DFT results

| Crystal | Space group | System | Functional | Remark | Result |
|---|---|---|---|---|---|
| L12 CrNi3 | Pm-3m | -2% uniaxial strain along [001] | MS-PBEl | - | DOS near E_F (about ±0.2 eV) 0.926 states/eV per atom; average v_F 2.159 10⁵ m/s; degree of spin polarisation around E_F 76.34 %; largest on-site spin moment 2.584 Bohr magnetons; strain-induced change in total energy 2.703 meV per atom; longitudinal stress in uniaxial tension (+) or compression (−) -3.748 GPa |
| TaMo2SiC4 | P3m1 | - | LAK | - | DOS near E_F (about ±0.2 eV) 0.122 states/eV per atom |
| Se5 Te1 Ti3 | P31m | - | rVV10 | - | DOS near E_F (about ±0.2 eV) 0.388 states/eV per atom |
| Ca1 La1 | P4/nmm | - | WC | - | DOS near E_F (about ±0.2 eV) 1.257 states/eV per atom |
| Co1 La1 Ni1 P2 | I-4m2 | - | LDA | - | DOS near E_F (about ±0.2 eV) 1.037 states/eV per atom; degree of spin polarisation around E_F -11.52 %; largest on-site spin moment 0.304 Bohr magnetons |
| WAs2 (tungsten diarsenide) | C2/m | ε_biax = +0.5% in the (001) plane | r2SCAN | - | DOS near E_F (about ±0.2 eV) 0.374 states/eV per atom; strain-induced change in total energy 0.835 meV per atom; average in-plane normal stress (+ tensile, − compressive) 1.410 GPa |
| Ir3 Zn1 | P-6m2 | - | HSE06 | - | DOS near E_F (about ±0.2 eV) 0.687 states/eV per atom; average v_F 4.991 10⁵ m/s |
| Al1 Os6 Si1 | P4/mmm | - | LDA | - | DOS near E_F (about ±0.2 eV) 1.421 states/eV per atom |
| Ir2 Sc3 Zn1 | P4/mmm | - | vdW-DF3-opt1 | doubtful | DOS near E_F (about ±0.2 eV) 0.364 states/eV per atom |
| Ti2PtAu | Cmmm | - | r2SCAN | - | DOS near E_F (about ±0.2 eV) 1.040 states/eV per atom; average v_F 3.911 10⁵ m/s; isotropically averaged Drude plasma energy 5.641 eV; ρ_0λ averaged over transport directions 7.127 10⁻¹⁶ Ω m² |
| Ag4 Au1 In1 | P3m1 | - | AM05 | doubtful | DOS near E_F (about ±0.2 eV) 0.263 states/eV per atom |
| Ag1 Au1 Sc1 | I4mm | -1% [110] uniaxial strain | WC | - | DOS near E_F (about ±0.2 eV) 0.375 states/eV per atom; average v_F 5.403 10⁵ m/s |
| Ca1 Mg3 | Fm-3m | cell parameters taken from Mg3La | optB88-vdW | - | DOS near E_F (about ±0.2 eV) 0.609 states/eV per atom; average v_F 6.282 10⁵ m/s |
| C1 N3 Ti3 V1 | R3m | - | WC | - | DOS near E_F (about ±0.2 eV) 0.413 states/eV per atom |
| Ni1 Rh2 Ti1 | P4/mmm | - | HSE06 | - | DOS near E_F (about ±0.2 eV) 0.574 states/eV per atom; average v_F 4.671 10⁵ m/s |
| ordered In1.5Al0.5Se3 | R3 | ε_biax = +1.5% in the (0001) plane | r²SCAN-L | - | DOS near E_F (about ±0.2 eV) 0.118 states/eV per atom |
| Sn3InN | Pm-3m | - | LDA (VWN) | - | DOS near E_F (about ±0.2 eV) 0.489 states/eV per atom |
| Al3 Ge1 La2 | P-6m2 | cell parameters taken from Sr2Al3Ge | optB86b-vdW | - | DOS near E_F (about ±0.2 eV) 0.505 states/eV per atom |
| Hg2 Mg1 S1 Se2 | P3m1 | - | r2SCAN | - | DOS near E_F (about ±0.2 eV) 0.350 states/eV per atom |
| Ba1 Cu2 Mg2 | I4/mmm | - | r2SCAN | - | DOS near E_F (about ±0.2 eV) 0.523 states/eV per atom; isotropically averaged Drude plasma energy 4.927 eV; ħω_p,ab 4.940 eV; c-axis unscreened plasma energy 4.902 eV; ρ_0λ averaged over transport directions 13.92 10⁻¹⁶ Ω m²; in-plane ρλ product 13.79 10⁻¹⁶ Ω m² |
| HfPtSi | Imm2 | - | PBEsol | - | DOS near E_F (about ±0.2 eV) 0.501 states/eV per atom; Voigt–Reuss–Hill shear modulus 87.70 GPa; VRH Young's modulus 229.3 GPa; energy difference ΔE with respect to the F-43m phase -60.12 meV per atom; Poisson's ratio (Voigt–Reuss–Hill average) 0.307; longitudinal wave velocity of the polycrystalline aggregate 4.792 km/s |
| Sn1 Ti2 | I4/mmm | - | PBEsol | - | DOS near E_F (about ±0.2 eV) 1.067 states/eV per atom; average v_F 1.906 10⁵ m/s |
| C4 Nb1 Ta2 V1 | P4/mmm | cell parameters taken from TiTa2NbC4 | HSEsol | - | DOS near E_F (about ±0.2 eV) 0.347 states/eV per atom |
| Ge3 Hf1 Pt2 | Pm | - | r2SCAN | - | DOS near E_F (about ±0.2 eV) 0.518 states/eV per atom; isotropically averaged Drude plasma energy 3.530 eV; ρ_0λ averaged over transport directions 18.83 10⁻¹⁶ Ω m² |